Simulation summary

According to r2SCAN, Al (aluminum) (space group P6_3/mmc) has a shear modulus of 41 GPa and a tensile modulus of 108 GPa. In experiments on Al (Fm-3m), the Young's modulus is 70 GPa (thin rod). In experiments on Al (fcc, Fm-3m), the shear modulus is 27 GPa.
At the r2SCAN level, Al2Ac (space group P6/mmm) shows a bulk modulus of 61 GPa.
According to DD-r²SCANH, Ca4H8N2 (space group Pmc2_1) has a DD-r2SCANH minimum direct gap minus fundamental gap of 0.50 eV.
At the r2SCAN level, MnSi2 (space group C2/m) shows a computed electronic band gap of 0.55 eV.
At the r2SCAN level, TlLiSe2 (space group I-42d) shows a shear modulus of 13 GPa and a tensile modulus of 34 GPa.
At the r2SCAN level, Al17Ga18Ge2As35 (space group P1) shows a shear modulus of 46 GPa and a tensile modulus of 115 GPa.
At the r2SCAN level, TiCaTeO6 (space group Pna2_1) shows a magnetic moment per atom of 0.00 μB per atom.
According to r²SCAN+rVV10, Ga4AsP3 (space group P-43m) has a shear modulus of 55 GPa and a tensile modulus of 136 GPa.